SrZnH$_4$ (#36) by r2SCAN -> mean atomic volume 11.5 Å^3/atom
ordered Mg$_{0.5}$Cd$_{0.5}$SnP$_2$ (#82) by derived from G0W0@r2SCAN (with r2SCAN's spin-orbit coupling added) -> computed absolute offset from 1.7 eV of the G₀W₀ energy gap E$_g$ including spin-orbit interaction 0.08 eV
Cs$_2$CdPb$_4$ (#44) by r2SCAN+rVV10 -> formation energy -0.20 eV/atom
Na$_4$SrAs$_2$ (#166) by r2SCAN+rVV10 -> net spin moment 0.00 μB per atom
AlB (#194) by r2SCANh -> net spin moment 0.00 μB per atom
ThBe2H2 (Pmna) by r2SCAN -> net spin moment 0.00 μB per atom
BaGa$_4$ (#139) by r2SCAN -> ρ(300 K) for 8 nm × 8 nm wire from r2SCAN 41.2 μΩ-cm
Na$_2$TiO$_3$ (#44) by HSE06 -> optical dielectric constant 3.14, lowest optical phonon frequency ω$_{opt}$(Γ) 184 1/cm, highest optical phonon frequency for q → 0 including the nonanalytic term 917 1/cm
CN (#58) by r2SCAN -> formation energy 0.40 eV/atom
ZnThN2 (Cmcm) by r2SCAN -> D$_{calc}$ 9.84 g cm⁻³, cohesive energy (E$_{coh}$) 5.35 eV/atom
LiHB$_2$O$_4$ (#1) by HSE06 -> computed smallest direct gap 7.71 eV
BeAl$_7$ (#225) by r2SCAN -> net spin moment 0.00 μB per atom
PdHg$_2$ (#123) by phonons alone in r2SCAN, at 300 K -> electron mean free path λ at room temperature (r2SCAN) 9.8 nm
MgRhBi (#216) by PBEsol -> logarithmic average phonon frequency ω$_{log}$ 10.1 meV, clean-limit London penetration depth 40 nm, coherence length ξ of the defect-free superconductor 714 nm, electron–phonon coupling constant times mean square phonon energy 91 meV²
NbOCl3·H2O (P21/c) by HSE06 -> computed electronic band gap 4.13 eV
Mo$_2$S$_3$ (#11) by r2SCAN+rVV10 (remark: the magnetic order is undecided) -> net spin moment 0.03 μB per atom